Calculated properties

r²SCAN with HSE06 band edges gives a sodium monovacancy in rhombohedral NaBS2 in R-3c (remark: further charges may be stable) a zero phonon line (electron capture at charge 0) of 2.80 eV, a relaxation energy (electron capture at charge 0) of 0.60 eV, a mean phonon energy (electron capture at charge 0) of 52 meV, a classical barrier to nonradiative capture (electron capture at charge 0) of 2.04 eV, an emission peak if radiative (electron capture at charge 0) of 2.20 eV and an emission width at 300 K (electron capture at charge 0) of 0.47 eV. HSE06 predicts that the (110) surface of MnPO4 in Pnma (ending in O over O and P, from the bulk band edges) has an ionization potential of 10.0 eV. HSE06 predicts that the (010) surface of Mg3VO4 in Cmmm (ending in MgVO2 over Mg2O2, from the bulk band edges) has an ionization potential of 2.7 eV. r2SCAN predicts that the (10-10) surface of CaIn2 in P63/mmc (ending in In over In) has a work function of 4.1 eV. r2SCAN gives the (1 0 1) surface of tetragonal NiPt3 in I4/mmm (top layer Ni, then Pt) a work function of 4.5 eV. r2SCAN predicts that the (1 1 -1) surface of monoclinic Ag3O4 in P2_1/c (top layer O (out of AgO), then Ag (out of AgO) and O) has a surface energy of 0.8 J/m2. r2SCAN gives the (1 1 0) surface of cubic Co7Ga in Fm-3m (top layer a half-occupied layer of Co, then Co3Ga) a tensile surface stress averaged over directions of 2.5 N/m. r²SCAN with HSE06 band edges predicts that selenium replacing phosphorus in orthorhombic LaSi2P6 in Cmc2_1 (site 8b at 0.21 0.12 0.04) has a transition level above valence band (+1/-1) of 1.18 eV and a transition level below conduction band (+1/-1) of 0.28 eV. r²SCAN+rVV10 with HSE06 band edges gives In on Sn's site in SrSn3S4 in Pm (site 1b at 0.72 0.5 0.24, in the growth that favours it most) (remark: further charges may be stable) a formation energy with Fermi level at valence band top (charge +1) of 0.61 eV, a formation energy with Fermi level at valence band top (charge 0) of 0.71 eV and a formation energy with Fermi level at valence band top (charge -1) of 0.82 eV. HSE06 gives Sr on Hf's site next to Ta on Hf's site in HfO2 in Pca21 (remark: some electrons of Sr_Hf–Ta_Hf(-6) may be the host's own; Sr_Hf–Ta_Hf(-6) may not be converged) a net spin moment (charge -6) of 1 μB. HSE06 gives aluminum replacing silicon in monoclinic LiGaSi2O6 in C2/c (remark: The perfect crystal gains by a distortion that a defect or a carrier set off in another calculation, so it is probably unstable at 0 K, and these numbers are for the undistorted form) a transition level above valence band (0/-1) of 1.45 eV and a transition level below conduction band (0/-1) of 5.07 eV. r²SCAN+rVV10 with HSE06 band edges predicts that C on As's site in In7AlAs8 in F-43m (site 16e at 0.88 0.88 0.88, in the growth that favours it most) has a formation energy with Fermi level at valence band top (charge 0) of 2.76 eV and a formation energy with Fermi level at valence band top (charge -1) of 2.79 eV.